Calculated properties

Within AM05, yttrium scandium indium nitride (YSc2InN4) (I4/mmm) (remark: without LO-TO splitting) is found to have an ω_max(Γ) of 543 cm⁻¹.